Calculated properties

## O-precovered Ru(0001) (θ = 0.25 ML, hcp hollows, 2×2 structure), reaction Ru(tmm)(CO)3 → C7H5O3Ru* + H* (by C-H scission, on the surface's metal atoms; Ru(tmm)(CO)3 = tricarbonyl(trimethylenemethane)ruthenium), supercell area of 1.01 nm²
rev-vdW-DF2//r2SCAN+rVV10 results
remark: not checked against measurements
reaction energy from the separated reactants to the adsorbed products, with the surface annealed: -2.05 eV

## bare Mo(110) surface, reaction phenol → C6H5O* + H* (by C-H scission), supercell area of 1.12 nm²
optB88-vdW//r2SCAN+rVV10 results
remark: not checked against measurements
ΔE<sub>r</sub> for forming the adsorbed products from the non-interacting reactants: -2.42 eV